{"formula": "ZrHfO2STe", "sg": "P2_1, monoclinic", "xc": "B3LYP", "remark": "doubtful: it includes the strain energy of another functional's geometry", "ΔH_mix relative to Zr2O2STe (P21) and Hf2O2STe (P21) [meV atom⁻¹]": 0.897}